First-principles data

We ran PET-OMat-S+D3(BJ) (machine-learned potential) on ZrHf3S7Se (Cm) (-1.2% strain applied along the [010] axis) and found that its energy relative to the unstrained cell is 1.215 meV/atom and its uniaxial stress, positive in tension is -1.506 GPa.

When MgBeO2 (P3m1) is calculated with mBJ, the electron effective mass is 0.68 electron masses.